Compound; Symmetry; System; Theory; Remark; Result
zircon (ZrSiO4); -; pair made of a H interstitial and an Al-on-Si substitution, charge -1, spin 1/2, about C1 symmetry, nucleus: Zr with 8 O at 2.17 to 2.34 Å and 1 H at 2.49 Å, with the most spin; DD-PBE0 on HSE06 geometries; this charge is never the stable one; ∫(ρ↑ − ρ↓) dV over the atom's Voronoi cell 0.722 electrons
3C-SiC; F-43m; Au-on-Si substitution, 3C polytype, charge 0, spin 3/2, about Td symmetry, nucleus: Si with 4 C at 1.88 to 1.89 Å, 6.18 Å from the atom with the most spin, mean of 12 alike; DD-PBE0 on HSE06 geometries; -; ∫(ρ↑ − ρ↓) dV over the atom's Voronoi cell 0.004 electrons
wurtzite AlN; P63mc; C on N's site next to Ti on Al's site, charge -1, spin 1/2, about Cs symmetry, nucleus: Al with 4 N at 1.85 to 1.90 Å, 3.14 Å from the atom with the most spin, mean of 2 alike; PBEsol on HSE06 geometries; -; ∫(ρ↑ − ρ↓) dV over the atom's Voronoi cell 0.007 electrons
monoclinic HfO2; P2_1/c; pair made of a Nb-on-Hf substitution and a Ca-on-Hf substitution, charge -2, spin 1/2, about C1 symmetry, nucleus: Hf with 7 O at 2.06 to 2.26 Å, 3.44 Å from the atom with the most spin; PBEsol on HSE06 geometries; -; ∫(ρ↑ − ρ↓) dV over the atom's Voronoi cell 0.011 electrons
diamond-cubic Ge; -; substitutional Hg, at the measured lattice, charge -1, spin 1/2, about Cs symmetry, nucleus: Ge with 4 Ge at 2.43 to 2.46 Å, 6.26 Å from the atom with the most spin; DD-PBE0 on HSE06 geometries; "probably depends on the cell's size; sensitive to the k-mesh"; ∫(ρ↑ − ρ↓) dV over the atom's Voronoi cell 0.015 electrons
monoclinic ZrO2; -; pair made of a Ti-on-Zr substitution and a Si-on-Zr substitution, charge -1, spin 1/2, about C1 symmetry, nucleus: Si with 4 O at 1.64 to 1.71 Å and 1 Ti at 2.84 Å, part of the defect, 2.84 Å from the atom with the most spin; r2SCAN on HSE06 geometries; -; ∫(ρ↑ − ρ↓) dV over the atom's Voronoi cell 0.001 electrons
quartz-type GeO2; -; pair made of a Si-on-Ge substitution and an Al-on-Ge substitution, charge +1, spin 1, about C1 symmetry, nucleus: Si with 4 O at 1.60 to 1.70 Å, part of the defect, 4.53 Å from the atom with the most spin; DD-PBE0 on HSE06 geometries; -; ∫(ρ↑ − ρ↓) dV over the atom's Voronoi cell -0.014 electrons
zinc-blende InP; F-43m; Mg on In's site next to a vacancy of P, charge +1, spin 1/2, about C3v symmetry, nucleus: P with 4 In at 2.55 to 2.56 Å, 6.31 Å from the atom with the most spin, mean of 6 alike; DD-PBE0 on HSE06 geometries; this charge is never the stable one; ∫(ρ↑ − ρ↓) dV over the atom's Voronoi cell 0.004 electrons
cubic Y2O3; Ia-3; F on O's site next to Zr on Y's site, charge -1, spin 1/2, on the Y site with 6 O at a mean 2.28 Å, about C1 symmetry, nucleus: Y with 6 O at 2.24 to 2.38 Å, 3.71 Å from the atom with the most spin; r2SCAN on HSE06 geometries; -; ∫(ρ↑ − ρ↓) dV over the atom's Voronoi cell 0.130 electrons
C; Fd-3m; Pd on C's site, charge -1, spin 3/2, about Td symmetry, nucleus: Pd with 12 C at 1.87 to 2.58 Å, part of the defect and with the most spin; HSE06; -; "∫(ρ↑ − ρ↓) dV over the atom's Voronoi cell 0.869 electrons; s-orbital spin population in the atom's PAW sphere -0.007 electrons; l = 1 component of the spin population in the atom's PAW sphere 0.198 electrons; d-orbital spin population in the atom's PAW sphere 0.576 electrons; atomic f spin population ρf (PAW sphere) 0.004 electrons"
diamond cubic Si; Fd-3m; pair made of substitutional Pt and substitutional Ga, charge 0, spin 1/2, about Cs symmetry, nucleus: Pt with 3 Si at 2.33 to 2.35 Å and 1 Ga at 2.50 Å, part of the defect and with the most spin; PBEsol on HSE06 geometries; -; ∫(ρ↑ − ρ↓) dV over the atom's Voronoi cell 0.168 electrons
HfZrO4; Pc; Mg on Hf's site next to a vacancy of O, polar orthorhombic phase, Hf and Zr in alternate (001) planes, charge -1, spin 1/2, on the O site with 2 Hf and 1 Zr at a mean 2.11 Å, about C1 symmetry, nucleus: Hf with 6 O at 2.01 to 2.23 Å, 3.58 Å from the atom with the most spin; r2SCAN on HSE06 geometries; -; ∫(ρ↑ − ρ↓) dV over the atom's Voronoi cell 0.181 electrons